First-principles data

the study of a defect in DD-RSH-CAM (with r2SCAN's lattice and size correction) gives potassium replacing cadmium (K_Cd) in orthorhombic CdGaON in Pca21 a deepest defect level from the nearest band edge (DD-RSH-CAM) of 0.38 eV.

r2SCAN meta-GGA predicts that orthorhombic NdCoSi2 in Cmcm has a shear modulus G of 68 GPa and a modulus of elasticity of 172 GPa.

r2SCAN meta-GGA predicts that cubic YB6 in Pm-3m has a shear modulus G of 86 GPa and a modulus of elasticity of 223 GPa. Measurements on it find a Young's modulus of 383 GPa.

r2SCAN+rVV10 gives orthorhombic NaLi6Sn2 in Pnnm a shear modulus G of 23 GPa and a modulus of elasticity of 54 GPa.

PBE0 gives tetragonal Zr8SbSi7O32 in I-4 a mean atomic volume of 10.1 A^3/atom.

r2SCAN meta-GGA predicts that a neutral Al vacancy in Ga2AlN3 in Cmc21 (Al-rich) has a formation energy of 9.49 eV.

r2SCAN+rVV10 predicts that the (40-1) surface of η2-CuAl in C2/m has a work function Φ of 4.48 eV.

r2SCAN+rVV10 gives monoclinic Ba3Ag2S4 in C2/m a bulk modulus K of 51 GPa.

r2SCAN+rVV10 predicts that the (211) surface of PbSn in F-43m has a surface energy σ of 0.57 J/m2.

r2SCAN+D4 predicts that orthorhombic ScAsTe in Pnma has a bulk modulus K of 76 GPa.

r2SCAN meta-GGA gives a hexagonal SmAgSi(11-21) slab in P-62m a hydrogen adsorption energy calculated with the r²SCAN functional of -0.54 eV, an E_ads of OOH (r2SCAN) of 1.193 eV and an E_ads(H) − E_ads(OOH) (r²SCAN) of -1.73 eV.

r2SCAN meta-GGA gives cubic VRu4Si3 in Im-3m (remark: the magnetic order is undecided) a total magnetic moment per atom of 0.12 Bohr magnetons per atom.